ordered Hf0.5Zr0.5O2 in No. 7, H interstitial next to Hf-site Ga (H_i–Ga_Hf), polar orthorhombic phase, Hf and Zr in alternate (001) planes, charge +1, spin 1/2, about C1 symmetry, nucleus: H with 1 O at 0.98 Å and 1 Zr at 2.42 Å, part of the defect, 3.43 Å from the atom with the most spin by PBEsol on HSE06 geometries (remark: a lower, rearranged state exists) → ¹H isotropic hyperfine coupling constant 0.03 MHz, ¹H dipolar hyperfine coupling T (A∥ = a_iso + 2T) 1.54 MHz, spin density integrated over the atom's Voronoi cell 0.001 electrons
interstitial O near the Si(001)/HfSiO4 interface, d = 0.5 Å into Si, interface 2, lower Si (001)/HfSiO4, q = +2: bonded to 3 Si, q = -2: bonded to 2 Si by TASK (remark: one site in one model; one charge is only metastable; its rebonding leaves an atom further out short of a bond; the same calculation in HSE06 missed its lab check) → (0/-1) charge transition level above the Si VBM 3.84 eV, (0/-2) charge transition level above the Si VBM 2.32 eV
amorphous In-Zn-O with In:Zn = 1:3, O atom (bonded to 1 In and 3 Zn; 3.33 Å from the defect) at interstitial H (charge -1; as a hydroxyl; nearest metals In at 2.6 Å, Zn at 2.7 Å, In at 2.7 Å, Zn at 2.9 Å and Zn at 2.9 Å) by HSE06 on r²SCAN geometries (remark: such values missed their lab check; a learned potential made the glass; it may ionize in a larger cell; metals trap two of the electrons, and in HSE06 such forms are almost never as stable as charge +1; includes a lasting rearrangement of the glass; the sign means little, as η is near 1) → electric quadrupole coupling constant C_Q of the O-17 nucleus 2.40 MHz
CH3CHI adsorbed on Ru(0001) precovered with 1.3 PhEt per nm², 1.59 nm² cell, PhEt: ethylbenzene by rev-vdW-DF2 (remark: this method missed its lab check on clean surfaces; an adsorbed state may be short-lived; the clean surface's cell may differ in width) → shift in adsorption energy vs. the clean surface (positive if weaker) 0.08 eV
VN in No. 187, N-site Sn (Sn_N), Δμi ≤ 0 and vacancy E_f ≥ 0 as the only bounds on the rich limits, no limits from other compounds by PBEsol on r²SCAN geometries (remark: not checked against measurements) → defect formation energy of dissolved Sn, V-rich chemical potentials, bulk Sn reference 9.94 eV, defect formation energy of dissolved Sn, N-rich chemical potentials, bulk Sn reference 12.70 eV
reaction 1/2 [Cu(Me-amd)]2(g) + 1/4 O2(g) → Cu(s) + 2/3 HMe-amd(g) + 1/3 CH3NC(CH3)NCO(g) + 1/6 H2O(g), HMe-amd: N,N'-dimethylacetamidine, Me-amd: N,N'-dimethylacetamidinate by r²SCAN+rVV10//rev-vdW-DF2 (remark: this method missed its lab check, putting depositions too far uphill) → ΔE_rxn (electronic) -1.35 eV, reaction free energy at 200 °C with each gas at 1 bar -1.77 eV, reaction free energy at 300 °C with each gas at 1 bar -1.86 eV, reaction free energy at 400 °C with each gas at 1 bar -1.94 eV
Si0.5Ge0.5(100) (2×1) reconstruction with one Cl on each atom of the dimers, etch step (*Ge)(*Si)(*SiCl)GeCl + Cl(g) → (*Si)(*SiCl)GeCl2 + *Ge• (Cl• breaking the Ge-Ge back bond), at a site where one Ge atom starts bonded to Cl at 2.16, Si at 2.41, Si at 2.47, Ge at 2.44 Å, 1.22 nm² cell by r²SCAN+rVV10 (remark: this method missed its lab check on barriers; a structure isn't fully relaxed; its electronic state is in doubt; one random arrangement of the alloy; other bonds change too; semilocal DFT tends to lower or remove radicals' barriers; the saddle may be that of another motion) → activation barrier from an intermediate 0.34 eV, reverse activation barrier relative to an intermediate 1.30 eV, overall activation energy, taken as the largest climb from any state to a later one 0.34 eV
gaseous Cu(acac)(thf), name: (acetylacetonato)(tetrahydrofuran)copper by binary-encounter-Bethe (BEB) theory on G0W0 levels//ωB97X-D3(BJ) (remark: not checked against measurements) → maximum total electron ionization cross section σ_max 33.6 Å², electron energy at the peak of the ionisation cross section 84 eV